Calculated properties

* gaseous Mo(OH)3, name: trihydroxomolybdenum: ωB97M-V without VV10//ωB97X-D3(BJ) μ 1.11 D
* arsenic–iodine neutral-atom pair in isolation, most stable electronic state found, plus sign indicates excess positive charge on the I side: scalar-relativistic r2SCAN dipole moment function μ(R) at R = 2.2 Å 0.54 D, dipole moment function μ(R) at R = 2.4 Å -0.19 D
* gaseous AlH(NH3), name: amminehydridoaluminium: ωB97M-V without VV10//ωB97X-D3(BJ) μ 4.83 D
* gaseous ZnMe2(NH3): PBE0-D3(BJ) electric dipole moment 3.78 D, HOMO energy, E_HOMO -6.46 eV, calculated HOMO–LUMO gap 5.79 eV, ZPVE 281.5 kJ/mol, standard molar entropy S°_m(298 K) 401 J/(mol K), calculated harmonic wavenumber of the strongest IR absorption band 1109 cm^-1
* gaseous SiMe3(Me-amd), Me-amd: N,N'-dimethylacetamidinato: PBE0-D3(BJ) electric dipole moment 2.16 D, HOMO energy, E_HOMO -6.00 eV, calculated HOMO–LUMO gap 5.69 eV, ZPVE 637.9 kJ/mol, standard molar entropy S°_m(298 K) 506 J/(mol K), calculated harmonic wavenumber of the strongest IR absorption band 1724 cm^-1
* gaseous MnMe, name: methylmanganese: ωB97M-V without VV10//ωB97X-D3(BJ) (remark: a ground state's spin is unsure) μ 0.55 D
* gaseous Mo(dmae), name: (2-dimethylaminoethoxo)molybdenum: ωB97M-V without VV10//ωB97X-D3(BJ) μ 4.97 D
* gaseous [Sn(OH)4]2: PBE0-D3(BJ) electric dipole moment 0.75 D, HOMO energy, E_HOMO -8.88 eV, calculated HOMO–LUMO gap 6.89 eV, ZPVE 290.4 kJ/mol, standard molar entropy S°_m(298 K) 550 J/(mol K), calculated harmonic wavenumber of the strongest IR absorption band 928 cm^-1
* an isolated pair of neutral S and Cu atoms, lowest electronic state found, positive if the Cu end is positive: scalar-relativistic r2SCAN dipole moment function μ(R) at R = 0.5 Å -0.98 D, dipole moment function μ(R) at R = 0.6 Å 2.32 D, dipole moment function μ(R) at R = 0.7 Å 1.20 D, dipole moment function μ(R) at R = 0.8 Å 1.00 D, dipole moment function μ(R) at R = 0.9 Å 1.23 D, dipole moment function μ(R) at R = 1 Å 1.62 D
* gaseous Ta(SiCl3)Cl4, name: tetrachloro(trichlorosilyl)tantalum: ωB97M-V without VV10//ωB97X-D3(BJ) μ 0.53 D
* gaseous MoH(cyclo[CH2CHCHCHCHCHCH])(OSi(NH2)3)(CO)2: ωB97X-D3(BJ) dipole moment μ 2.85 D
* gaseous Ni(C2Me2)(CO)3, name: (2-butyne)tricarbonylnickel: ωB97M-V without VV10//ωB97X-D3(BJ) μ 2.80 D
* carbon–silver neutral-atom pair in isolation, most stable electronic state found, plus sign indicates excess positive charge on the Ag side: scalar-relativistic r2SCAN dipole moment function μ(R) at R = 1 Å -0.02 D, dipole moment function μ(R) at R = 1.1 Å 0.42 D, dipole moment function μ(R) at R = 1.2 Å 0.90 D, dipole moment function μ(R) at R = 1.3 Å 1.37 D, dipole moment function μ(R) at R = 1.4 Å 1.82 D, dipole moment function μ(R) at R = 1.5 Å 2.24 D
* gaseous Zn(SMe)2, name: bis(methanethiolato)zinc: ωB97M-V without VV10//ωB97X-D3(BJ) μ 1.79 D
* boron–silicon neutral-atom pair in isolation, most stable electronic state found, plus sign indicates excess positive charge on the Si side: scalar-relativistic r2SCAN dipole moment function μ(R) at R = 0.3 Å 0.30 D, dipole moment function μ(R) at R = 0.35 Å 0.73 D, dipole moment function μ(R) at R = 0.4 Å 1.10 D, dipole moment function μ(R) at R = 0.45 Å 1.34 D, dipole moment function μ(R) at R = 0.5 Å 1.48 D, dipole moment function μ(R) at R = 0.6 Å 1.58 D
* rubidium–technetium neutral-atom pair in isolation, most stable electronic state found, plus sign indicates excess positive charge on the Tc side: scalar-relativistic r2SCAN dipole moment function μ(R) at R = 2.4 Å -6.18 D, dipole moment function μ(R) at R = 2.6 Å -6.16 D, dipole moment function μ(R) at R = 2.8 Å -6.24 D
* neon–iron neutral-atom pair in isolation, most stable electronic state found, plus sign indicates excess positive charge on the Fe side: scalar-relativistic r2SCAN dipole moment function μ(R) at R = 0.15 Å -0.12 D, dipole moment function μ(R) at R = 0.2 Å 0.38 D, dipole moment function μ(R) at R = 0.25 Å 0.58 D, dipole moment function μ(R) at R = 0.3 Å 3.34 D, dipole moment function μ(R) at R = 0.35 Å 1.27 D, dipole moment function μ(R) at R = 0.4 Å 1.15 D
* gaseous Sn(hmds)(C7H11N2) (C7H11N2 has SMILES CN(C)Cc1ccc[n-]1), from the crystal with space group P21/c, 4 formula units per primitive cell: rev-vdW-DF2 dipole moment μ 4.16 D, Sn-N bond length (avg.) 2.256 Å
* an isolated pair of neutral Mg and K atoms, lowest electronic state found, positive if the K end is positive: scalar-relativistic r2SCAN dipole moment function μ(R) at R = 2.6 Å 0.71 D, dipole moment function μ(R) at R = 2.8 Å 1.26 D, dipole moment function μ(R) at R = 3 Å 1.70 D, dipole moment function μ(R) at R = 3.25 Å 2.06 D, dipole moment function μ(R) at R = 3.5 Å 2.29 D
* barium–bismuth neutral-atom pair in isolation, most stable electronic state found, plus sign indicates excess positive charge on the Bi side: scalar-relativistic r2SCAN dipole moment function μ(R) at R = 1.5 Å -4.63 D, dipole moment function μ(R) at R = 1.6 Å -1.54 D, dipole moment function μ(R) at R = 1.8 Å -1.79 D, dipole moment function μ(R) at R = 2 Å -2.40 D, dipole moment function μ(R) at R = 2.2 Å -5.07 D, dipole moment function μ(R) at R = 2.4 Å -6.99 D
* gaseous SH: PBE0-D3(BJ) electric dipole moment 0.78 D, HOMO energy, E_HOMO -7.46 eV, calculated HOMO–LUMO gap 2.97 eV, ZPVE 16.2 kJ/mol, standard molar entropy S°_m(298 K) 195 J/(mol K)
* gaseous InCl(NH2)2, name: diamidochloroindium: ωB97M-V without VV10//ωB97X-D3(BJ) μ 3.33 D
* gaseous Hf(CH3CH2NCH3)3(OSiH3): ωB97X-D3(BJ) dipole moment μ 1.29 D
* cadmium–antimony neutral-atom pair in isolation, most stable electronic state found, plus sign indicates excess positive charge on the Sb side: scalar-relativistic r2SCAN dipole moment function μ(R) at R = 0.35 Å -0.33 D, dipole moment function μ(R) at R = 0.4 Å -0.47 D, dipole moment function μ(R) at R = 0.45 Å -0.72 D, dipole moment function μ(R) at R = 0.5 Å -0.78 D, dipole moment function μ(R) at R = 0.6 Å 0.43 D, dipole moment function μ(R) at R = 0.7 Å 0.56 D
* gaseous ScO(OH), name: hydroxooxoscandium: ωB97M-V without VV10//ωB97X-D3(BJ) μ 5.44 D
* magnesium–hafnium neutral-atom pair in isolation, most stable electronic state found, plus sign indicates excess positive charge on the Hf side: scalar-relativistic r2SCAN dipole moment function μ(R) at R = 0.6 Å 1.22 D, dipole moment function μ(R) at R = 0.7 Å 1.29 D, dipole moment function μ(R) at R = 0.8 Å 1.22 D, dipole moment function μ(R) at R = 0.9 Å 1.10 D, dipole moment function μ(R) at R = 1 Å 2.63 D, dipole moment function μ(R) at R = 1.1 Å 2.04 D
* gaseous CrF4: PBE0-D3(BJ) electric dipole moment 0.00 D, HOMO energy, E_HOMO -10.05 eV, calculated HOMO–LUMO gap 5.88 eV, ZPVE 24.8 kJ/mol, standard molar entropy S°_m(298 K) 317 J/(mol K), calculated harmonic wavenumber of the strongest IR absorption band 803 cm^-1
* gaseous Ti(NMe2)4(NMe3): PBE0-D3(BJ) electric dipole moment 0.37 D, HOMO energy, E_HOMO -5.74 eV, calculated HOMO–LUMO gap 5.32 eV, ZPVE 1175.4 kJ/mol, standard molar entropy S°_m(298 K) 746 J/(mol K), calculated harmonic wavenumber of the strongest IR absorption band 991 cm^-1
* gaseous MoO2Br2: PBE0-D3(BJ) dipole moment μ 1.44 D, HOMO eigenvalue -9.21 eV, calculated HOMO-LUMO gap 5.38 eV, zero-point vibrational energy 22.5 kJ/mol, S° at 298 K 359 J/(mol K)
* gaseous BH2CH2CH3: ωB97X-D3(BJ) dipole moment μ 0.69 D
* gaseous Ni(SiH3)2Cl2: ωB97X-D3(BJ) dipole moment μ 1.87 D
* helium–sulfur neutral-atom pair in isolation, most stable electronic state found, plus sign indicates excess positive charge on the S side: scalar-relativistic r2SCAN dipole moment function μ(R) at R = 2 Å -0.50 D, dipole moment function μ(R) at R = 2.2 Å -0.32 D, dipole moment function μ(R) at R = 2.4 Å -0.20 D, dipole moment function μ(R) at R = 2.6 Å -0.13 D, dipole moment function μ(R) at R = 2.8 Å -0.08 D